| Compound | Symmetry | Theory | Result |
|---|---|---|---|
| NiPt2Zn3 | P4/mmm | r2SCAN meta-GGA | D(EF) with spin-orbit interaction 0.24 per eV per atom; spin-orbit-corrected cohesive energy E_coh 3.68 eV/atom |
| RbS2IO8 | C2/m | r2SCAN meta-GGA | formation energy per atom -1.28 eV/atom |